Sb2AsTe2 (space group C2/m) by DFT (LDA) => density of electronic states g(E) within roughly 0.4 eV on either side of the Fermi level 0.264 states/eV per atom
Np4AsP3 (space group Im-3m) by DFT-r2SCAN => density of electronic states g(E) within roughly 0.4 eV on either side of the Fermi level 0.990 states/eV per atom, spin polarisation of the electronic states near the Fermi level 88.92 %, largest local spin magnetic moment μ_spin 3.689 μB
IrBaGe₃ (space group I4mm), As_Ge (4-fold site), 1 in every 15 substituted by r²SCAN+rVV10 => density of electronic states g(E) within roughly 0.4 eV on either side of the Fermi level 0.345 states/eV per atom
SnSi₅C₄Ge₂ (space group Pmm2), Ge_Sn[0], 48 atoms per supercell by HSEsol => density of electronic states g(E) within roughly 0.4 eV on either side of the Fermi level 0.082 states/eV per atom